Computed values

compound, case, method, remark, 0/-1 CTL relative to the Si₀.₇₅Ge₀.₂₅ VBM [eV]
interstitial hydrogen near the interface of SiO₂ with Si₀.₇₅Ge₀.₂₅(110) pseudomorphically strained to Si, "0.2 Å into the Si0.75Ge0.25 from interface 1, bonded to 1 Si at charge +1, bonded to 1 Si at charge -1", HISS, one site in one model; a metastable level in HSE06; its rebonding leaves an atom further out short of a bond; its depth differs with its charge; the same calculation in HSE06 missed its lab check, 0.56